* Pb segregated at the Σ5 (310)[001] symmetric tilt grain boundary in fcc Cu, substituting for Cu 2.1 Å from the boundary plane, one solute atom per 0.81 nm²: r²SCAN (remark: this method missed its lab check) dopant or impurity segregation energy, bulk Cu substitutional site as zero (negative if trapped) -0.54 eV